First-principles data

strained cells' levels (r²SCAN, without spin-orbit coupling) run on defect chalcopyrite zinc thiogallate, temperature: 300, bands: hse06, carriers: holes, doping: 19 finished: valence-band deformation potential = 1.2 eV